| compound | symmetry | method | formation energy [eV/atom] |
|---|---|---|---|
| tetragonal Pd2Mg4Ca | #136 | r²SCAN | -0.47 |
| tetragonal Rh4YGe6 | #121 | r²SCAN | -0.60 |
| monoclinic SnIn3Ir | #12 | r²SCAN | -0.11 |
| Ag5Al7 | Amm2 | r²SCAN | 0.00 |
| orthorhombic Pa2CrTlO8 | #65 | r²SCAN | -2.82 |
| trigonal N2H8ReF6 | #164 | r²SCAN+rVV10 | -1.42 |
| triclinic BiAlAu3 | #2 | r²SCAN | -0.10 |
| monoclinic AlY5 | #12 | r²SCAN | -0.12 |
| C11H12NO5P | P21 | r²SCAN+rVV10 | -0.36 |
| trigonal BiKGeTe3 | #156 | r²SCAN+rVV10 | -0.47 |
| triclinic MoPbLi2Cl8 | #2 | r²SCAN+U+rVV10 | -1.44 |
| cubic PdMoTiZr | #216 | r²SCAN | -0.34 |
| cubic Al20V2Y | #227 | r²SCAN | -0.21 |
| tetragonal In2PtNiMg2Li2 | #115 | r²SCAN | -0.48 |
| monoclinic InBaTe2 | #14 | r²SCAN+rVV10 | -1.14 |
| trigonal BaZn3B2O6F2 | #147 | r²SCAN | -2.54 |
| tetragonal Sr5OS4 | #79 | r²SCAN+rVV10 | -2.52 |
| rhombohedral HfSc3Rb3Se8 | #166 | r²SCAN+rVV10 | -1.82 |
| hexagonal GaInHf4C2 | #187 | r²SCAN | -0.83 |
| cubic NbYbRa2O6 | #225 | r²SCAN | -3.23 |
| orthorhombic InMnYS3 | #62 | r²SCAN | -1.41 |
| orthorhombic Cu2Pd3Fe | #65 | r²SCAN | -0.16 |
| La3NiN | Pnma | r²SCAN | -0.74 |
| monoclinic PtBa2Sb2 | #12 | r²SCAN+rVV10 | -1.11 |